* Zn₂CaSr₂P₄ in C2/m: MACE-MPA-0 (machine-learned potential) bulk modulus K 57 GPa
* GaScO₃ in C2/m: r²SCAN (remark: doubtful) average nearest-neighbor distance 1.905 Å, c lattice constant 6.890 Å, average Ga-site bond length (6 nearest neighbors) 2.113 Å
* Zr₂Ru₃Si in P3̄m1: r²SCAN formation enthalpy -0.7 eV per atom
* GaBr₂I in P6₃/mmc, ε_biax = -0.5% in the (112̄0) plane: GGA-PBEsol (remark: without LO-TO splitting) highest optical phonon frequency at Γ 202 cm-1
* HfNi2Si2 in I4/mmm: HSE12s+SOC calculated band gap 0.0 eV
* RbCaSbI6 in P312: PET-OMAD-S (machine-learned potential) cell volume per atom 46 Å^3/atom
* Zn₃Ca₂Si in R3̄m: MACE-MPA-0 (machine-learned potential) formation enthalpy -0.3 eV per atom
* NaYRuH6 in F-43m, -2.4% biaxial strain in the (111) plane, other dimensions held: r²SCAN average nearest-neighbor distance 1.852 Å, d_min(Na–first shell) 2.414 Å, maximum distance from Na to its first-shell neighbors 2.455 Å